formula, space group, case, theory, remark, classical capture barrier from the configuration-coordinate curves (hole capture at charge 0) [eV]
rutile TiO₂, #136, "iron replacing titanium, net spin 3 μB at charge +1 and 4 μB at charge 0", HISS, "one charge is never the lowest (negative U); the spin is unsure; depends on the cell's size; the host also self-traps holes; such barriers missed their lab check, and real ones can be far lower", 0.11